DFT results

transition-state theory on HSE06-D3(BJ)//r2SCAN+rVV10 run on amorphous Si2N2O with 1.7 NH2, 3.4 OH and 3.4 NH per nm², reaction O-H* + Ru(EtCp)2 → O-Ru(EtCp)* + EtCpH (Ru(EtCp)2 = bis(ethylcyclopentadienyl)ruthenium), 1.18 nm² cell, gas at 10 Pa (remark: r2SCAN+rVV10 missed its lab check on sticking probabilities; its edge-sharing tetrahedra may be unusually reactive; one patch of a glass that a learned potential made; the slab has a lower form) finished: log10 of the rate constant of the reaction from the adsorbed state in s⁻¹ (250 °C) = -9.7
transition-state theory on HSE06-D3(BJ)//r2SCAN+rVV10 run on amorphous SiO2 with 4.1 OH per nm², carrying the product of Ru(chd)(CO)3 → Ru(chd)(CO)2* + CO, reaction Ru(chd)(CO)2* + H2 → Ru(chd)(CO)(H2)* + CO (with the co-reactant's H-H bond parted), A = 1.45 nm², P = 10 Pa (remark: not checked against measurements; a higher saddle may lie on the way; one patch of a glass that a learned potential made; the precursor's own reaction is doubtful; the slab has a lower form) finished: log10 of the rate constant of the reaction from the adsorbed state in s⁻¹ (250 °C) = -2.7
transition-state theory on HSE06-D3(BJ)//r2SCAN+rVV10 run on amorphous Al2O3 with 7.2 OH per nm², reaction SiMe3(NEt2) → SiMe3* + NEt2* (SiMe3(NEt2) = (diethylamino)trimethylsilane), 1.11 nm² cell, gas at 10 Pa (remark: r2SCAN+rVV10 missed its lab check on sticking probabilities; one patch of a glass that a learned potential made; the slab has a lower form; with estimated vibrations) finished: log10 of the rate constant of the reaction from the adsorbed state in s⁻¹ (250 °C) = -4.8
transition-state theory on HSE06-D3(BJ)//r2SCAN+rVV10 run on amorphous Si₃N₄ with surface densities of 4.3 NH₂ and 4.3 NH per nm², reaction Mo(CO)6 → MoC6O6(NH2)* (in which the surface's Si-N bond parts, with what it took from the surface in brackets) at a full inhibitor layer of trichloro(propyl)silane (bound by Si(nPr)Cl3 + H* → SiC3H7Cl2* + HCl; 2.6 per nm²), A = 1.16 nm², P = 10 Pa (remark: not checked against measurements; a higher saddle may lie on the way; an unconfirmed saddle; its edge-sharing tetrahedra may be unusually reactive; one patch of a glass that a learned potential made; the slab has a lower form; with estimated vibrations) finished: log10 of the rate constant of the reaction from the adsorbed state in s⁻¹ (250 °C) = -19.1
transition-state theory on rev-vdW-DF2//r2SCAN+rVV10 run on clean Ru(0001) surface, reaction [C7H5O]* + Hf(NMe2)4 → NMe2* + [C7H5O]Hf(NMe2)3* (Hf(NMe2)4 = tetrakis(dimethylamido)hafnium) at a full inhibitor layer of benzaldehyde (bound by benzaldehyde → C7H5O* + ½ H2; 2.5 per nm²), A = 1.57 nm², P = 10 Pa (remark: not checked against measurements; from a constrained structure, not a true saddle; with estimated vibrations) finished: log10 of the rate constant of the reaction from the adsorbed state in s⁻¹ (250 °C) = -13.6
transition-state theory on rev-vdW-DF2//r2SCAN+rVV10 run on clean TiN(100), reaction [C6H6N]* + Mo(C6H6)2 → [C6H6N]Mo(C6H6)* + C6H6 at a full inhibitor layer of aniline (bound by aniline → C6H6N* + ½ H2; 4.5 per nm²), A = 1.78 nm², P = 10 Pa (remark: not checked against measurements; a structure isn't fully relaxed; from a constrained structure, not a true saddle; with estimated vibrations) finished: log10 of the rate constant of the reaction from the adsorbed state in s⁻¹ (250 °C) = -43.3
transition-state theory on rev-vdW-DF2//r2SCAN+rVV10 run on clean Mo(110) surface, reaction AlEt3 → AlEt2* + Et* (AlEt3 = triethylaluminium) at a full inhibitor layer of (dimethylamino)trimethylsilane (bound by SiMe3(NMe2) → SiC5H14N* + ½ H2; 2.0 per nm²), less one molecule per cell,, A = 1.54 nm², P = 10 Pa (remark: not checked against measurements; with estimated vibrations) finished: log10 of the rate constant of the reaction from the adsorbed state in s⁻¹ (250 °C) = 10.0
transition-state theory on rev-vdW-DF2//r2SCAN+rVV10 run on Cu2O(100) with 5.6 bridging OH per nm² (a model of copper's native oxide), reaction Hf(NMe2)4 → Hf(NMe2)3* + NMe2* (Hf(NMe2)4 = tetrakis(dimethylamido)hafnium) at a full inhibitor layer of ethanol (bound by EtOH + OH* → C2H5O* + H2O; 5.6 per nm²), less one molecule per cell,, 1.43 nm² cell, gas at 10 Pa (remark: not checked against measurements; an unconfirmed saddle; with estimated vibrations) finished: log10 of the rate constant of the reaction from the adsorbed state in s⁻¹ (250 °C) = -13.0
transition-state theory on optB88-vdW//r2SCAN+rVV10 run on a-HfO₂ (6.7 OH/nm²), reaction O-H* + Hf(NMe2)4 → O-Hf(NMe2)3* + HNMe2 (Hf(NMe2)4 = tetrakis(dimethylamido)hafnium) at a full inhibitor layer of benzenethiol (bound by PhSH + OH* → C6H5S* + H2O; 4.2 per nm²), less one molecule per cell,, A = 1.19 nm², P = 10 Pa (remark: not checked against measurements; a surface atom is drawn up, over an unknown barrier; from a constrained structure, not a true saddle; one patch of a glass that a learned potential made; with estimated vibrations) finished: log10 of the rate constant of the reaction from the adsorbed state in s⁻¹ (250 °C) = -5.0
transition-state theory on optB88-vdW//r2SCAN+rVV10 run on OH-terminated a-WO₃ (4.1 OH/nm²) as a model for tungsten native oxide, reaction Ru(EtCp)2 → C14H17Ru* + H* (by C-H scission; Ru(EtCp)2 = bis(ethylcyclopentadienyl)ruthenium), A = 1.46 nm², P = 10 Pa (remark: r2SCAN+rVV10 missed its lab check on sticking probabilities; a higher saddle may lie on the way; an unconfirmed saddle; an upper limit; one patch of a glass that a learned potential made; with estimated vibrations) finished: log10 of the rate constant of the reaction from the adsorbed state in s⁻¹ (250 °C) = -2.6
transition-state theory on optB88-vdW//r2SCAN+rVV10 run on amorphous TiO2 with 4.1 OH per nm², carrying the product of O-H* + MoF6 → O-MoF5* + HF (with that O pulled off the surface in the product's settled form), reaction MoOF5* + H2 → MoHF5(OH)*, A = 1.46 nm², P = 10 Pa (remark: not checked against measurements; one patch of a glass that a learned potential made; the precursor's own reaction is doubtful; the reference surface relaxed to a lower form; with estimated vibrations) finished: log10 of the rate constant of the reaction from the adsorbed state in s⁻¹ (250 °C) = -11.9
transition-state theory on optB88-vdW//r2SCAN+rVV10 run on amorphous Ta2O5 with 4.7 OH per nm², carrying the product of O-H* + MoO2Cl2 → O-MoO2Cl* + HCl, reaction MoO2Cl* + H2 → MoHOCl(OH)*, 1.27 nm² cell, gas at 10 Pa (remark: not checked against measurements; one patch of a glass that a learned potential made; the adsorbed and transition states count from slightly different forms of the surface; the precursor's own reaction is doubtful; the reference surface relaxed to a lower form; the slab has a lower form; with estimated vibrations) finished: log10 of the rate constant of the reaction from the adsorbed state in s⁻¹ (250 °C) = -4.7
transition-state theory on rev-vdW-DF2//r2SCAN+rVV10 run on clean Cu(111) surface, reaction Ru(EtCp)2 → Ru(EtCp)* + EtCp* (Ru(EtCp)2 = bis(ethylcyclopentadienyl)ruthenium) at a full inhibitor layer of CF3COOH (bound by CF3COOH → C2O2F3* + ½ H2; 6.1 per nm²), less one molecule per cell,, A = 1.48 nm², P = 10 Pa (remark: not checked against measurements; a surface atom is drawn up, over an unknown barrier; from a constrained structure, not a true saddle; the adsorbed precursor is ionized, so this holds only at about one per cell; the inhibitors move aside, over an unknown barrier; with estimated vibrations) finished: log10 of the rate constant of the reaction from the adsorbed state in s⁻¹ (250 °C) = -26.6
transition-state theory on rev-vdW-DF2//r2SCAN+rVV10 run on clean W(110) surface, reaction [C5H14NSi]* + Hf(OtBu)4 → OtBu* + [C5H14NSi]Hf(OtBu)3* (Hf(OtBu)4 = tetrakis(tert-butoxo)hafnium) at a full inhibitor layer of (dimethylamino)trimethylsilane (bound by SiMe3(NMe2) → SiC5H14N* + ½ H2; 2.0 per nm²), A = 1.48 nm², P = 10 Pa (remark: not checked against measurements; from a constrained structure, not a true saddle; with estimated vibrations) finished: log10 of the rate constant of the reaction from the adsorbed state in s⁻¹ (250 °C) = -18.6
transition-state theory on ωB97M-V//r2SCAN+rVV10 run on hydroxylated m-ZrO₂(1̄11) surface (4.5 bridging OH/nm²), reaction O-H* + Hf(NMe2)4 → O-Hf(NMe2)3* + HNMe2 (Hf(NMe2)4 = tetrakis(dimethylamido)hafnium) at a full inhibitor layer of butylphosphonic acid (bound by BuPO3H2 + OH* → PC4H10O3* + H2O; 4.5 per nm²), less one molecule per cell,, A = 1.33 nm², P = 10 Pa (remark: not checked against measurements; a higher saddle may lie on the way; an unconfirmed saddle; the reference layer relaxed to a lower form; with estimated vibrations) finished: log10 of the rate constant of the reaction from the adsorbed state in s⁻¹ (250 °C) = -8.4